Computed values

We ran PBEsol on face-centered cubic Pt and found that its density of states N(E) averaged over approximately EF ± 0.2 eV is 1.889 states/eV per atom and its Fermi-surface average of vF is 4.146 10⁵ m/s.

When LiLaSnP2 (Pmmm, No. 47) is calculated with SCAN, the density of states N(E) averaged over approximately EF ± 0.2 eV is 0.273 states/eV per atom.